DFT results

Compound	Space group	Case	Theory	Remark	Result
lanthanum hydride (La2H5)	I41/amd, tetragonal	r2SCAN lattice parameters and atomic positions	PBEsol + Boltzmann transport with a constant mean free path	the same calculation in r2SCAN missed its lab check; the mean Hall coefficient's sign depends on the scattering that is assumed	ordinary weak-field Hall coefficient at 295 K (negative if electron-like) (field along a) -3.85 ×10⁻¹⁰ m³/C; ordinary weak-field Hall coefficient at 295 K (negative if electron-like) (field along c) 2.20 ×10⁻¹⁰ m³/C; ordinary weak-field Hall coefficient at 295 K (negative if electron-like) (averaged over directions) -1.83 ×10⁻¹⁰ m³/C
elementary step *SiI2OC(CH3)(CHC(CH3)(O)) → *acac + *SiI2 over CoSi2(111) (Si-terminated)	-	acac: acetylacetonate	rev-vdW-DF2	not checked against measurements	reaction energy (each species adsorbed separately) 0.53 eV
amorphous InGaZnO4	-	In atom (bonded to 6 O; 2.68 Å from the defect) at interstitial H (charge +1; as a hydroxyl; nearest metals Zn at 2.3 Å, Zn at 2.4 Å, Zn at 2.5 Å, In at 2.5 Å and In at 2.7 Å)	HSE06 on r2SCAN geometries	such values missed their lab check, which had only other elements; a learned potential made the glass	quadrupole coupling C_Q of ¹¹⁵In -183 MHz
Zn-Ti co-doped wurtzite AlN with 8.33% Zn and 8.33% Ti on the cation sites	-	(0001)-oriented film at +2% biaxial strain, single Al40Zn4Ti4N48 special quasirandom structure	PBEsol	the same calculation in r2SCAN+rVV10 missed its lab check	optical permittivity perpendicular to c 5.18; optical permittivity along c 5.65
Al2O3 on (0001) Al0.25Ga0.75N	-	O atom (bonded to 3 Al at 1.72 to 1.93 Å; 3.0 Å from the defect's centre; 5.4 Å into the amorphous Al2O3 from the interface at the Ga face (0001) of Al0.25Ga0.75N) at an O vacancy (charge +2; 4.8 Å into the amorphous Al2O3 from the interface at the Ga face (0001) of Al0.25Ga0.75N) in a stack	PBEsol ΔSCF on HSE06 geometries	atoms' shifts narrowly missed their lab check; one small model of the interface; the glass has partly ordered; includes a wider rearrangement of the stack	core-level O 1s binding-energy shift (relative to the same atom without the defect) 1.24 eV; initial-state part of the O 1s shift (relative to the same atom without the defect) 1.17 eV; final-state (screening) part of the O 1s shift (relative to the same atom without the defect) 0.07 eV
Ag at the Σ19 (116)[1-10] symmetric tilt grain boundary in bcc Mo	-	one solute per 0.61 nm² of boundary area	PBEsol	only its sign in r2SCAN was checked against measurements	Rice-Wang change in the work of separation per solute atom (negative if embrittling) (solute left where the cleavage finds it) -0.69 eV
m-HfO2(-111) with surface chlorine in both bridging (6.9 nm⁻²) and terminal (2.3 nm⁻²) positions	-	reaction Cl* + BuSH → SBu* + HCl (BuSH = butanethiol), lateral cell area 1.31 nm², under 10 Pa of gas	transition-state theory on optB88-vdW//r2SCAN+rVV10	not checked against measurements; includes the strain of a crowded layer	Arrhenius activation energy of desorption of the gaseous product (250 °C) 0.31 eV; log10 of the rate constant of desorption of the gaseous product in s⁻¹ (250 °C) 11.7
gaseous Mo(NtBu)Br2	-	name: dibromo(tert-butylimido)molybdenum	ωB97M-V//ωB97X-D3(BJ)	-	change in the cation's energy on relaxing from the neutral's geometry -0.30 eV
the second transition state in the aqueous cleavage of the Si-O bond of Si(OSiH3)(OH)F-OSiH3 (a cluster model of SiO2) by acid hydrolysis with H3O⁺	-	3 further explicit waters, etchant at 1 mol/L, associative path; at this point: 2 H transfers	B3LYP-D4/C-PCM	-	Si-O distance (bond to the leaving group) 1.762 Å; magnitude of the imaginary frequency 97 cm-1
hydroxylated (101) surface of α-cristobalite SiO2, 4.9 OH nm⁻², all single silanols	-	reaction O-TaCl4* + NH3 → O-TaCl3(NH2)* + HCl (co-reactant's ligand exchange; following O-H* + TaCl5 → O-TaCl4* + HCl; the grafted Ta is bonded to one O and one OH of the surface), 1.63 nm² simulation cell	r2SCAN+rVV10	this method missed its lab check on barriers	activation barrier (from the adsorbed state) 1.54 eV; transition-state energy (relative to the separated reactants) 0.05 eV; reverse barrier (from the adsorbed products) 0.01 eV; overall barrier (largest rise from any state to a later one, desorption included) 1.98 eV
TiN(001)/m-ZrO2(010)/TiN(001) stack with 5.5 excess O nm⁻² and an interstitial O	-	2.4 Å deep in the electrode from interface 1, areal density 9.2×10¹³ cm⁻²	HSE06	one site in one model; the defect moves or rebonds away from this site	Bader charge of the O atom -1.43 e
scandium aluminum nitride (ScAl7N8)	Cm, monoclinic	Si at an interstitial site (Si_{i}), atomically ordered alloy, growth limit most favourable to defect formation, silicon chemical potential of 0 eV measured from the element	r2SCAN with HSE06 band edges	a lower state may be missing; not checked against measurements	formation energy with Fermi level at valence band top (charge +1) 4.41 eV; formation energy with Fermi level at valence band top (charge -3) 21.50 eV